First-principles data

4H-silicon carbide [#186], S_C-N_i complex, 4H polytype, charge -1, Cs symmetry, atom: the defect's N, with 4 Si as neighbours
functional: DFT (r2SCAN)
maximum eigenvalue of the atom's 3×3 on-site Hessian block (all other atoms frozen): 39.1 eV/Å²
second-largest eigenvalue of the single-atom Hessian (all other atoms frozen): 28.6 eV/Å²
lowest eigenvalue of the single-atom Hessian (all other atoms frozen): 21.8 eV/Å²

h-boron nitride, C_B-N_B complex, at the measured lattice, charge 0, C1 symmetry, atom: the defect's C, with 3 N as neighbours
functional: DFT (r2SCAN)
maximum eigenvalue of the atom's 3×3 on-site Hessian block (all other atoms frozen): 74.1 eV/Å²
second-largest eigenvalue of the single-atom Hessian (all other atoms frozen): 49.9 eV/Å²
lowest eigenvalue of the single-atom Hessian (all other atoms frozen): 20.2 eV/Å²